Computed values

unmodified RuAl (110) surface, ordered monolayer of the carboxylic acid C13H26O2 (R-COOH → RCOO* + ½ H2, R = dodecyl), 3.99 molecules per nm², 1 per cell by r2SCAN+rVV10 on rev-vdW-DF2 geometries (remark: not checked against measurements; r2SCAN+rVV10's magnetism here may be an artefact) => reaction energy per molecule relative to the uncoated surface and gas-phase molecules (negative = favorable) -2.30 eV, φ (uncoated substrate) 4.80 eV
Ge–O bond cleavage in Ge(OH)3-OSiH3 (a cluster model of SiGe oxide) by HF in aqueous solution, 6 further explicit waters, etchant at 1 mol/L, associative path by ωB97M-V/C-PCM//B3LYP-D4 (remark: this method missed its lab check) => ΔG‡(25 °C, largest rise from reactants or any earlier minimum) 40.6 kJ/mol, log10 of the Eyring rate constant per bond (s⁻¹) at 25 °C and 1 M etchant 5.7
amorphous multicomponent oxide with In, Ga and Zn cations in a mole ratio of 2:1:3, O atom (bonded to 2 In and 1 Ga; 3.17 Å from the defect) at interstitial H (charge -1; as H on metal; nearest metals In at 1.9 Å, In at 2.0 Å, In at 3.0 Å, Zn at 3.5 Å and Zn at 3.6 Å) by r2SCAN meta-GGA (remark: such values missed their lab check; a learned potential made the glass; usually not the lowest form at this charge; includes a lasting rearrangement of the glass) => ¹⁷O quadrupole coupling C_Q (eQV_zz/h) 4.53 MHz, electric-field-gradient (EFG) asymmetry η 0.46
a single Pt adatom at a close-packed step of Ag(100) by RPBE (remark: the same calculation in r2SCAN+rVV10 missed its lab check on barriers; the adatom is metastable, as it's lower once it enters or rearranges the surface) => terrace hopping barrier, upper terrace 0.945 eV, migration barrier along the step bottom, by hopping 0.492 eV, Ea for step descent by hopping (initial state at the upper step edge) 1.199 eV, ES barrier for descent by hopping, E_saddle(step) − E_saddle(terrace) 0.253 eV, step-edge exchange barrier for downward transport, referenced to the adatom at the upper edge 0.310 eV, excess energy of the exchange-descent transition state over the terrace-diffusion transition state -0.636 eV
MgO in Fm-3m, Sc_Mg–B_Mg complex, charge -1, spin 1/2, about Cs symmetry, nucleus: Mg with 6 O at 2.01 to 2.40 Å and 1 B at 2.33 Å, 2.33 Å from the atom with the most spin, mean of 2 alike by HSE06 hybrid DFT => ²⁵Mg quadrupolar coupling constant CQ -2.58 MHz, EFG asymmetry (Vxx − Vyy)/Vzz 0.67, spin density integrated over the atom's Voronoi cell 0.021 electrons, s-orbital spin population in the atom's PAW sphere 0.002 electrons, p-orbital spin population in the atom's PAW sphere 0.003 electrons, d contribution to the site's PAW-sphere spin magnetisation 0.002 electrons
amorphous In-Zn mixed oxide with a molar In-to-Zn ratio of 2:1, 11 non-hydroxyl O atoms (those within 4 Å of the defect) at interstitial H (charge +1; as a hydroxyl; nearest metals Zn at 2.4 Å, In at 2.5 Å, Zn at 2.5 Å, In at 2.9 Å and Zn at 3.1 Å) by r2SCAN meta-GGA (remark: not checked against measurements; a learned potential made the glass; without the cell's charged background, about 0.2 eV higher per unit of positive charge) => mean initial-state O 1s core-level shift (CLS) in binding energy vs. the same atoms without the defect 0.15 eV
the reaction CH3N* → CH2N* + H* on Al-terminated Ni2Al3(10-11) by rev-vdW-DF2 (remark: this method missed its lab check) => transition-state energy relative to the adsorbed reactant 0.80 eV
the aqueous cleavage of the Sc-O bond of Sc(OH)2(H2O)-OSi(OH)3 (a cluster model of a silicate of Sc) by HF2⁻, 3 further explicit waters, etchant at 1 mol/L, a path on which the metal first binds the new group by r2SCAN-D4/SMD//B3LYP-D4 (remark: this method missed its lab check; includes the metal's uptake of water; the metal may hold too few waters; forms with a further bridge, which can be much lower, were left out) => relative Gibbs energy of the pre-reactive complex (25 °C, separated reactants as zero) -75.0 kJ/mol, Gibbs free energy of the first transition state (Sc-F bond formation) relative to the separated reactants at 25 °C -54.1 kJ/mol, free energy of intermediate 1 (bond not yet cleaved, new ligand other than water bound to the metal) at 25 °C with respect to the separated reactants -100.4 kJ/mol, G_rel(TS2) at 25 °C (Sc–F bond making, isolated reactants = 0) -69.3 kJ/mol, G(INT2) − G(separated reactants) at 25 °C (bond intact, new non-aqua ligand on the metal) -118.5 kJ/mol, ΔG(separated reactants → TS3) at 25 °C with 2 H transfers in TS3 -105.4 kJ/mol